hydroxylated monoclinic HfO2(-111), with 2.3 terminal OH and 2.3 bridging OH per nm², surface O atom (bonded to H and Hf, and to Hf of the adsorbate; 0.1 Å above the adsorbate-free surface's top heavy atom) beside intact adsorbed HfF4, coverage 0.76 per nm² | r2SCAN ΔSCF on r2SCAN+rVV10 geometries (remark: its lab check passed, but had no case like this) | O 1s core-electron binding energy (CEBE) from the adsorbate-free substrate's vacuum level on a scale anchored to one measured line 537.01 eV | O 1s chemical shift referenced to the substrate's own O 1s line 1.80 eV | initial-state term of ΔE$_B$(O 1s) relative to the substrate line 0.53 eV | final-state (screening) contribution to the O 1s binding energy shift from the substrate line 1.27 eV
c-Si, Sn$_{Si}$–Ge$_{Si}$ complex, charge 0, atom: Ge with 3 Si at 2.38 Å and 1 Sn at 2.57 Å, part of the defect | r2SCAN ΔSCF (remark: such values missed their lab check; one k-point can split like atoms by about 0.3 eV) | Ge 2p BE shift due to initial-state effects, relative to the Ge-on-Si defect at q = 0 -0.07 eV
the gas-phase reaction SiCl(CH3)3 + Si(OCH3)(OSiH3)3 → Si(CH3)3(OSi(OSiH3)3) + CH3Cl, second reactant: a molecular model of a methoxy group; surface modeled: silica | ωB97X-D3(BJ) | distance between the Si and Cl atoms of the reacting bond in the first reactant 2.08 Å | Mayer bond order (MBO) of the reactive Si–Cl bond in the first reactant 1.09 | Hirshfeld charge of Si in the first reactant 0.39 e | internuclear distance of the reacting C–O bond in the second reactant 1.42 Å | MBO(C–O) for the reacting bond in the second reactant 0.87 | Hirshfeld charge at the C center of the second reactant -0.02 e
Ru (0001), bare, reaction RuCp2 → C10H9Ru* + H* (by C-H scission; RuCp2 = bis(cyclopentadienyl)ruthenium) at a full inhibitor layer of butanal (bound by butanal → C4H7O* + ½ H2; 3.8 per nm²), less one molecule per cell,, 1.57 nm² cell, gas at 10 Pa | transition-state theory on r2SCAN+rVV10 (remark: not checked against measurements; assumes that the H is carried off; the inhibitors move aside, over an unknown barrier; with estimated vibrations) | log10(r$_{net}$ / s⁻¹) per site at 150 °C, competing reactions neglected 4.2 | log10(r$_{net}$ / s⁻¹) per site at 250 °C, competing reactions neglected 4.2 | log10(r$_{net}$ / s⁻¹) per site at 350 °C, competing reactions neglected 4.1